Calculated properties

MnTiO4 in Cmmm
functional: r2SCAN
lowest zone-center optical phonon frequency: 123 cm-1

MgIn3AsSe4 in R3m, No. 160
functional: r2SCAN+rVV10
lowest zone-center optical phonon frequency: 37 cm-1
frequency of the highest optical mode at the Γ point (LO–TO splitting included): 310 cm-1
max. principal static dielectric constant εs: 9.0

Na2SnGeI3Br3 in P21/m, No. 11
functional: r2SCAN+rVV10
lowest zone-center optical phonon frequency: -29 cm-1
frequency of the highest optical mode at the Γ point (LO–TO splitting included): 216 cm-1

Cu2Ge3O8 in C2/m, No. 12
functional: r2SCAN+U
lowest zone-center optical phonon frequency: 153 cm-1